First-principles data

amorphous HfO₂ surface with 6.7 F atoms per nm², reaction [C6H6N]H* + Ru(EtCp)2 → [C6H6N]Ru(EtCp)* + EtCpH (Ru(EtCp)2 = bis(ethylcyclopentadienyl)ruthenium) at a full inhibitor layer of aniline (bound by aniline → aniline*; 3.3 per nm²), supercell area of 1.19 nm²
functional: rev-vdW-DF2//r2SCAN+rVV10
remark: not checked against measurements; one patch of a glass that a learned potential made; the slab has a lower form
overall reaction energy, separated reactants to separated products: 2.81 eV